Simulation summary

compound; case; method; remark; result
Co(PF3)2 adsorbate on the Co/Si-terminated CoSi2(110) facet; -; rev-vdW-DF2; -; "net charge of the adsorbed species by Bader analysis -0.41 e; ΔΦ (after minus before adsorption) at one adsorbate per 1.21 nm² 0.44 eV; maximum harmonic vibrational wavenumber of the adsorbate 849 cm⁻¹"
bare α-Al2O3(0001); ordered monolayer of the carboxylic acid C12H22O2 (R-COOH → RCOO* + H*, R = undec-10-enyl, H* on a surface anion), 5.11 molecules per nm², 1 per cell; rev-vdW-DF2; -; "number of gauche defects in the tails 0 per cell; average number of bonds to the surface 1 per molecule; length of the bond between the molecule's oxygen atom and the surface aluminum atom 1.79 angstrom"
gaseous ZnMe(NEt2); -; PBE0-D3(BJ); -; "R(Zn-C), central atom-ligand 1.912 angstrom; R(Zn-N), central atom-ligand 1.816 angstrom; q_IAO of the central Zn 1.25 e; Q_Bader of the central Zn 0.92 e"
amorphous InGaZnO4 of low density (5.24 g/cm³); "O atom (bonded to 2 In and 1 Ga; 2.98 Å from the defect) at interstitial H (charge -1; as H on metal; nearest metals Zn at 1.8 Å, In at 1.9 Å, In at 2.8 Å, Ga at 2.8 Å and In at 3.1 Å)"; r2SCAN meta-GGA; "such values missed their lab check; a learned potential made the glass; usually not the lowest form at this charge"; "nuclear quadrupole coupling constant C_Q of ¹⁷O 4.66 MHz; electric field gradient asymmetry parameter 0.66"